With hybrid DFT (HSE06), we obtain for the (100) surface of tetragonal perovskite TiSnO3 (P4mm) (ending in TiO2 over SnO, from the bulk band edges) an ionization potential of 4.5 eV. Calculations on Sr3Si2As4(11-1) (No. 15) (outermost layer SrAs, subsurface Sr, from the bulk band edges) with hybrid DFT (HSE06) yield an ionization potential of 2.9 eV. Calculations on beta-LiGaO2(100) (outermost layer LiGaO2, subsurface LiGaO2, from the bulk band edges) with hybrid DFT (HSE06) yield an ionization potential of 7.8 eV. Calculations on the (10-1) surface of WP3O9 (Cc) (ending in O over O, O and W, from the bulk band edges) with hybrid DFT (HSE06) yield an ionization potential of 7.5 eV. Calculations on PtS(100) (No. 131) (outermost layer half a layer of PtS2, subsurface Pt, from the bulk band edges) with DFT (r2SCAN) yield an ionization potential of 6.0 eV. Calculations on Sr2Cu2ZnO2S2(001) (No. 139) (outermost layer half a layer of S, subsurface 2 Cu, from the bulk band edges) with DFT (r2SCAN) yield an ionization potential of 6.1 eV. With DFT (r2SCAN), we obtain for the (100) surface of ThGeO4 (I41/amd) (ending in O over ThGeO2, from the bulk band edges) an ionization potential of 7.6 eV. Calculations on the (132) surface of MgZn2S3 (Imm2) (ending in MgZn2S3 over MgZn2S3, from the bulk band edges) with hybrid DFT (HSE06) yield an ionization potential of 6.9 eV.